Computed values

HSEsol predicts that InGaAlAs₃(100) in Imm2, no. 44 (slab thickness = 8.2 Å) has an EA of 3.89 eV.
PBEsol+D3(BJ) gives CdZnTe₂(11-20) in R3m, no. 160 (slab thickness = 9.0 Å) an EA of 3.87 eV.
GGA-PBE predicts that a neutral selenium vacancy defect (Vac_Se) in a sheet of Mo₃Se₂S₄ (36-atom host supercell) (remark: doubtful) has an EA of 4.54 eV.
PBE+D3(BJ) predicts that a two-dimensional crystal of ZnGa₂P₂I₂ (remark: doubtful) has an EA of 3.70 eV.